When an N atom (bonded to 2 C and Hf, and to Hf of the surface) of intact adsorbed HfCp(NMe2)3 on a-HfO₂ with OH coverage of 6.7 nm⁻² (at a coverage of 0.84/nm²) is calculated with r2SCAN ΔSCF on r2SCAN+rVV10 geometries (remark: not checked against measurements; one small patch, and a learned potential made the glass; at best metastable, as a reacted form is lower; a bond of the surface opens), the core-level N 1s binding-energy shift relative to N bonded to 2 C and Hf in gaseous HfCp(NMe2)3, a mean over 3 such atoms is -0.13 eV, the initial-state effect on the N 1s CLBE shift, referenced to N bonded to 2 C and Hf in HfCp(NMe2)3 vapor, mean over 3 such atoms is 0.74 eV and the core-hole screening contribution to the nitrogen 1s shift relative to N bonded to 2 C and Hf in gaseous HfCp(NMe2)3, mean of 3 such atoms is -0.87 eV.
When Mg on Si's site next to Ti on Si's site in beta-Si3N4 (space group P63/m) (charge -2, atom: N with 1 Si at 1.66 Å, 1 Ti at 1.77 Å and 1 Mg at 1.95 Å, 1.8 Å from the defect) is calculated with HSE06 ΔSCF on r2SCAN geometries (remark: such values missed their lab check), the N 1s XPS chemical shift vs. the equivalent site in the defect-free crystal is -2.69 eV and the N 1s core-level binding energy shift relative to the average over N sites in the perfect crystal is -2.59 eV.
When oxygen-site nitrogen complexed with a hydrogen interstitial defect in cubic scandium oxide (space group Ia-3) (charge 0, atom: N with 1 H at 1.03 Å, 4 Sc at 2.14 to 2.21 Å and 1 O at 2.76 Å, part of the defect) is calculated with r2SCAN ΔSCF (remark: such values missed their lab check), the N 1s BE shift referenced to the nitrogen-on-oxygen defect with charge -1 is 1.78 eV, the initial-state term of ΔEB(N 1s) (reference: N on the O site, defect charge -1) is 1.25 eV and the final-state screening term in ΔEB(N 1s) relative to N_O(q = -1) is 0.53 eV.
We ran HSE06 ΔSCF on r2SCAN geometries on oxygen-site nitrogen complexed with aluminum-site silicon in rhombohedral perovskite lanthanum aluminate (charge 0, atom: N with 1 Si at 1.79 Å, 1 Al at 1.95 Å and 4 La at 2.52 to 2.77 Å, part of the defect) (remark: such values missed their lab check) and found that its N 1s BE shift referenced to the nitrogen-on-oxygen defect with charge -1 is 0.55 eV.